HSE06 run on HfZrO4 in Pc, hafnium-site gallium paired with hafnium-site tantalum, polar orthorhombic phase, Hf and Zr in alternate (001) planes, charge -1, spin 1/2, about C1 symmetry, nucleus: Zr with 7 O at 2.03 to 2.29 Å, 3.44 Å from the atom with the most spin (remark: hardly checked against measurements for such a metal; the isotropic part lacks core polarization) finished: axial hyperfine parameter b of ⁹¹Zr (defined by A∥ = a + 2b) = -0.48 MHz
HSE06 run on m-ZrO2, oxygen-site carbon paired with zirconium-site yttrium, charge 0, spin 1/2, on the O site with 3 Zr at a mean 2.09 Å, about C1 symmetry, nucleus: Zr with 7 O at 2.07 to 2.26 Å, 3.12 Å from the atom with the most spin (remark: the isotropic part lacks core polarization) finished: axial hyperfine parameter b of ⁹¹Zr (defined by A∥ = a + 2b) = -1.00 MHz